DFT results

optB88-vdW run on GaAl4, thin (001)-oriented layer, about 12 Å thick ({311} on the underlying cubic axes) finished: E_vac − EF = 4.25 eV
DFT-PBE run on half-Heusler TiPtGe (110) surface, 6.4 Å film finished: E_vac − EF = 4.28 eV
DFT-PBEsol run on CaBi2 (001) surface (Cmcm), 9.1 Å film finished: E_vac − EF = 3.61 eV
DFT (r2SCAN) run on Laves phase Mg2Cu3Si (10-10) surface, 8.6 Å film finished: E_vac − EF = 3.98 eV
DFT-PBEsol run on PtPd2Ni3Si3 (010) surface (Amm2), 10.6 Å film finished: E_vac − EF = 4.69 eV
DFT (LDA) run on Mo4GaS8 (F-43m), (001) surface, 14.5 Å film (remark: doubtful) finished: E_vac − EF = 5.12 eV
DFT-PBEsol run on γ-TiCu (P4/nmm), (001) surface, 17.5 Å film finished: E_vac − EF = 4.27 eV
rev-vdW-DF2 run on Ta2C, thin (10-10)-oriented layer, about 11 Å thick finished: E_vac − EF = 3.91 eV